the gas-phase protolysis Mo(CH2CHCH2)Cp(CO)2 + HCOOH → Mo(HCOO)Cp(CO)2 + CH3CHCH2 by ωB97X-D3(BJ) -> activation entropy at 298 K and 1 bar (from separated reactants, singlet path) -161.0 J/(mol K), zero-point contribution to the activation enthalpy (from separated reactants, singlet path) -10.0 kJ/mol
reaction Al(acac)(CH3)* → Al(acac)* + CH3* on Al-terminated RuAl(100), acac: acetylacetonate by harmonic transition-state theory on optB88-vdW//rev-vdW-DF2 (remark: the same calculation in rev-vdW-DF2 missed its lab check on barriers) -> log10 of the forward rate constant in s⁻¹ (200 °C) -4.5, log10 of the forward rate constant in s⁻¹ (300 °C) -1.5, log10 of the forward rate constant in s⁻¹ (400 °C) 0.6, log10 of the backward rate constant in s⁻¹ (300 °C, per site at unit coverages) 3.8
Si(100)-(2×1), with one Cl on each dimer atom, etch step (*Si)SiCl3 + Cl(g) → *Si• + SiCl4(g) (Cl• breaking the last Si-Si back bond; once the site has reacted with 2 Cl2; Ge in place of one of the site's Si neighbours), 1.18 nm² cell by transition-state theory on HSE06-D3(BJ)//r2SCAN+rVV10 (remark: this method missed its lab check on barriers; a lower path may exist; includes the strain of a crowded layer; semilocal DFT tends to lower or remove radicals' barriers) -> log10 of the rate constant of crossing the barrier in s⁻¹ (from the adsorbed state, 25 °C) 2.1, log10 of the rate constant of crossing the barrier in s⁻¹ (from the adsorbed state, 250 °C) 6.5, log10 of the rate constant of crossing the barrier in s⁻¹ (from the adsorbed state, 600 °C) 8.9
gas-phase reaction BH2Me → BH2 + Me by a collision-limit estimate on PBE0-D3(BJ) (remark: not checked against measurements) -> log10 of an upper bound on the high-pressure rate constant in s⁻¹ (200 °C) -30.5, log10 of an upper bound on the high-pressure rate constant in s⁻¹ (300 °C) -22.1, log10 of an upper bound on the high-pressure rate constant in s⁻¹ (400 °C) -16.2
a-InGaZnO4 obtained at a quenching rate of 3 K ps⁻¹, O atom (of those within 4 Å) whose 1s level changes most at an O vacancy holding one H (charge +1) by LAK ΔSCF on r2SCAN geometries (remark: not checked against measurements; a learned potential made the glass; some sites include a lasting rearrangement of the glass) -> scatter (1σ) of the core-level O 1s binding-energy shift (over 21 sites) 0.49 eV
substitutional As at a top-layer Si site of the Si-terminated C54-TiSi2(111) surface, indexed with a < b < c by RPBE on rescaled rev-vdW-DF2 geometries (remark: the same calculation in rev-vdW-DF2 missed its lab check on pure metals; the clean surface is partly reconstructed) -> substitution energy (As taken from gaseous AsH3 minus 3/2 H2, Si returned to solid Si) -0.98 eV, segregation energy (from the like site 4.4 Å deep, negative if this site is favored) -0.81 eV
one K atom on free-standing monolayer h-BN with a single B vacancy whose 3 rim atoms are replaced by O by HSE06+rVV10 on r2SCAN+rVV10 geometries (remark: not checked against measurements) -> barrier to pass through the sheet from where it lands 6.41 eV
the reaction Pt(CH3)2(Cp)* → Pt(CH3)(Cp)* + CH3* on Si-terminated PtSi(011) (axes b < a < c) by harmonic transition-state theory on RPBE//rev-vdW-DF2 (remark: the surface itself rearranges; the barrier may be far too high, as the path may not begin at the reactant's lowest pose) -> log10 of the backward rate constant in s⁻¹ (300 °C, per site at unit coverages) -1.7
the reaction HCOOH* → HCO* + OH* on Mo(110) precovered with 5.3 Cl per nm², 1.12 nm² cell by optB88-vdW//rev-vdW-DF2 (remark: not checked against measurements; the layer rearranges into a higher form than its reference, and a lower one may exist) -> reaction energy (each species adsorbed separately) -1.39 eV
Al [Fm-3m], in shear on (111) along [11-2], other stresses relaxed by RPBE (remark: the same calculation in r2SCAN missed its lab check; in r2SCAN an instability sets in before the peak) -> ideal shear strength (first peak of the true stress) 3.06 GPa
gaseous ZrMeF2, name: difluoro(methyl)zirconium by binary-encounter-Bethe (BEB) theory on Hartree-Fock orbitals with an ωB97M-V threshold (remark: not checked against measurements; Hartree-Fock's electronic state may differ from DFT's) -> total electron-impact ionization cross section at 50 eV 8.01 Å², total electron-impact ionization cross section at 70 eV 8.79 Å², total electron-impact ionization cross section at 100 eV 8.88 Å², total electron-impact ionization cross section at 200 eV 7.50 Å², total electron-impact ionization cross section at 500 eV 4.66 Å², total electron-impact ionization cross section at 1000 eV 2.90 Å²
rutile GeO2, Cu interstitial defect, minimum-energy geometry along the jump path by r²SCAN (remark: not checked against measurements) -> relaxation volume (charge +2, Fermi level at the valence band top) 15.5 Å³, relaxation volume (charge +2, Fermi level at the conduction band bottom) 32.0 Å³